{"formula": "LiScCuZn", "sg": "F-43m, cubic", "xc": "PBE", "magnetization M [Bohr magnetons per atom]": 0.00}
{"formula": "ZnBe₄Se₅", "sg": "R3m, rhombohedral", "xc": "r2SCAN", "calculated density [g/cc]": 4.51, "energy above the convex hull of competing phases [meV/atom]": 28, "cohesive energy [eV per atom]": 3.82}
{"formula": "PbSbO2I", "sg": "Cmcm", "xc": "r2SCAN+rVV10", "magnetization M [Bohr magnetons per atom]": 0.00}
{"formula": "AgInP₂Se₆", "sg": "R3, rhombohedral", "xc": "r2SCAN", "highest hole effective mass in any crystal direction [m₀]": 9.36, "splitting between the top two valence bands at the VBM [eV]": 0.35, "minimum interband spacing to the next-higher band over near-edge electron states [eV]": 0.96, "minimum VB1–VB2 splitting over states near the VBM [eV]": 0.03, "avg. in-plane m_h* from r2SCAN [m₀]": 1.31}
{"formula": "BaCu6P2", "sg": "P4/mmm", "xc": "r2SCAN", "magnetization M [Bohr magnetons per atom]": 0.00}
{"formula": "Ni2RuAl2", "sg": "I4/mmm", "xc": "r2SCAN", "atomic volume [Å³/atom]": 12.2}
{"formula": "BaHgSe₂", "sg": "Pnma, orthorhombic", "xc": "r2SCAN+rVV10", "E_f [eV per atom]": -1.35}
{"formula": "Pr2BiN", "sg": "P4/nmm", "xc": "r2SCAN+rVV10", "calculated density [g/cc]": 7.88, "energy above the convex hull of competing phases [meV/atom]": 0, "density of states at the Fermi energy [per eV per atom]": 0.12}